{"formula": "Bi₂PbS₂Se₂", "sg": "#166", "xc": "hybrid DFT (HSE06)", "calculated band-gap energy [eV]": 0.9}